compound	system	method	remark	result
monoclinic ZrO2(010) between TiN(001) electrodes	mean line of the regular Ti atoms inside the electrode in a stack	LAK ΔSCF on r²SCAN geometries	one small model of the interface; the stack has a lower, rebuilt form	XPS binding energy of Ti 2p3/2 with respect to the Fermi level, calibrated to a single experimental line 454.99 eV
a-HfO$_2$/a-SiO$_2$ MIM structure (TiN(001) electrodes, added O dose of 1.7 × 10¹⁴ atoms/cm²)	Ti atom (bonded to 4 N at 1.98 to 2.11 Å and 1 O at 2.22 Å; 3.4 Å from the defect's centre; in the electrode's outer plane against the amorphous HfO2) at Al on N's site (2.3 Å into the amorphous HfO2 from the electrode's outer plane) in a stack	r²SCAN ΔSCF	atoms' shifts narrowly missed their lab check; one small model of the interface; includes a wider rearrangement of the stack; atoms move off their sites	XPS binding energy of Ti 2p3/2 with respect to the Fermi level, calibrated to a single experimental line 454.95 eV; Ti 2p core-level shift relative to the mean binding energy inside the defect-free electrode -0.18 eV
clean TiN(100)	surface Ti atom (bonded to H and 5 N; 0.1 Å above the adsorbate-free surface's top heavy atom) beside reacted EtCOOH (split into C3H5O2 (on Ti) and H (on Ti)), surface coverage 0.86 nm⁻²	PBEsol ΔSCF on r²SCAN+rVV10 geometries	its lab check passed, but had no case like this; its calibration, in a metal, may not carry over; other products may be lower	Fermi-referenced Ti 2p3/2 XPS binding energy calibrated to a single measured peak 454.90 eV
orthorhombic Hf0.5Zr0.5O2 between TiN(111) electrodes with 5.6 more O per nm²	Ti atom (bonded to 3 N at 2.07 to 2.10 Å and 2 O at 2.15 to 2.37 Å; 2.1 Å from the defect's centre; in the electrode's outer plane that the polarization points away from) at an O vacancy (1.3 Å outside the electrode's outer plane that the polarization points away from) in a stack	PBEsol ΔSCF on r²SCAN geometries	atoms' shifts narrowly missed their lab check; one small model of the interface; the oxide has a head-to-head domain wall	XPS binding energy of Ti 2p3/2 with respect to the Fermi level, calibrated to a single experimental line 455.23 eV; Ti 2p core-level shift relative to the mean binding energy inside the defect-free electrode -0.36 eV; initial-state term of the Ti 2p XPS chemical shift, measured from the mean peak position within the electrode of the model without the defect -0.19 eV; Ti 2p final-state shift vs. the mean peak position in the electrode interior in the absence of the defect -0.17 eV
clean (001) face of TiSi$_2$ in the C54 structure	surface Ti atom (bonded to 8 Si, and to Cl and Mo of the adsorbate; level with the adsorbate-free surface's top heavy atom) beside intact adsorbed MoO2Cl2, surface coverage 0.64 nm⁻²	r²SCAN ΔSCF on r²SCAN+rVV10 geometries	its lab check passed, but had no case like this; the thin slab distorts; the surface is metastable, as it has a lower form; partly dissociated, with a bond stretched by over 18%; its calibration, in a metal, may not carry over; at best metastable, as a reacted form is lower	Fermi-referenced Ti 2p3/2 XPS binding energy calibrated to a single measured peak 453.99 eV
Ru(0001) with a quarter monolayer of atomic oxygen adsorbed at hcp hollows in a (2×2) arrangement	Ti atom (bonded to 4 I, and to O and 2 Ru of the surface) of intact adsorbed TiI4, surface coverage 0.99 nm⁻²	RPBE ΔSCF on r²SCAN+rVV10 geometries	its lab check passed, but had no case like this; partly dissociated, with a bond stretched by over 18%; its calibration, in a metal, may not carry over; at best metastable, as a reacted form is lower; a bond of the surface opens; less sure for a transition metal in a compound	Fermi-referenced Ti 2p3/2 XPS binding energy calibrated to a single measured peak 454.84 eV
(010)-oriented monoclinic HfO$_2$ between two (001)-oriented TiN electrodes with O added at an areal density of 3.7 nm⁻²	mean line of the regular Ti atoms inside the electrode in a stack	LAK ΔSCF on r²SCAN geometries	one small model of the interface	XPS binding energy of Ti 2p3/2 with respect to the Fermi level, calibrated to a single experimental line 454.84 eV
TiN(001)/a-Ta$_2$O$_5$/TiN(001) stack with 5.2 extra O atoms per nm²	Ti atom (bonded to 5 N at 1.94 to 2.13 Å; in the electrode's outer plane) in a stack	PBEsol ΔSCF on r²SCAN geometries	atoms' shifts narrowly missed their lab check; one small model of the interface	XPS binding energy of Ti 2p3/2 with respect to the Fermi level, calibrated to a single experimental line 455.79 eV; shift in Ti 2p binding energy from its average over the electrode's interior titanium atoms 0.29 eV; Ti 2p BE shift due to initial-state effects, relative to the average BE inside the electrode 0.23 eV; Ti 2p final-state shift (screening part only) relative to the electrode-interior mean 0.06 eV
TiN(001)/a-Al$_2$O$_3$/TiN(001) stack	Ti atom (bonded to 5 N at 2.00 to 2.11 Å; in the electrode's outer plane) in a stack	LAK ΔSCF on r²SCAN geometries	atoms' shifts narrowly missed their lab check; one small model of the interface; the stack has a lower, rebuilt form	XPS binding energy of Ti 2p3/2 with respect to the Fermi level, calibrated to a single experimental line 455.09 eV; shift in Ti 2p binding energy from its average over the electrode's interior titanium atoms 0.03 eV
monoclinic HfO2(001) between Ti3AlC(001) electrodes	Ti atom (bonded to 1 H at 2.03 Å, 2 C at 2.10 to 2.11 Å and 2 Al at 2.80 to 2.96 Å; bonded to the added H; 4.1 Å into the electrode from the electrode's outer plane) at interstitial H (4.1 Å into the electrode from the electrode's outer plane) in a stack	PBEsol ΔSCF on r²SCAN geometries	atoms' shifts narrowly missed their lab check; one small model of the interface; the stack's own moments are left out	XPS binding energy of Ti 2p3/2 with respect to the Fermi level, calibrated to a single experimental line 454.63 eV; Ti 2p core-level shift relative to the mean binding energy inside the defect-free electrode 0.04 eV; initial-state term of the Ti 2p XPS chemical shift, measured from the mean peak position within the electrode of the model without the defect 0.05 eV; Ti 2p final-state shift vs. the mean peak position in the electrode interior in the absence of the defect -0.01 eV
clean anatase TiO$_2$(101)	surface Ti atom (bonded to 5 O, and to Cl of the adsorbate; 0.7 Å below the adsorbate-free surface's top heavy atom; one of 3 alike) beside the adsorbed product of the step MoO2Cl* → MoO2* + Cl* (earlier: MoO2Cl2 dissociates at its bond to Cl), surface coverage 0.86 nm⁻²	HSE06 ΔSCF on r²SCAN+rVV10 geometries	its lab check passed, but had no case like this; its calibration, in a metal, may not carry over; the product may have lower forms; less sure for a transition metal in a compound	Ti 2p3/2 XPS peak position on a binding-energy scale zeroed at the adsorbate-free surface's vacuum level and calibrated with one measured line 463.79 eV
α-Al$_2$O$_3$ (0001) (hydroxylated, bridging OH: 15.3 nm⁻²)	Ti atom (bonded to 4 Br, and to 3 O of the surface) of intact adsorbed TiBr4, surface coverage 0.73 nm⁻²	HSE06 ΔSCF on r²SCAN+rVV10 geometries	its lab check passed, but had no case like this; its calibration, in a metal, may not carry over; less sure, as electrons probably drifted into a level that the hole pulls down; less sure for a transition metal in a compound	Ti 2p3/2 XPS peak position on a binding-energy scale zeroed at the adsorbate-free surface's vacuum level and calibrated with one measured line 461.90 eV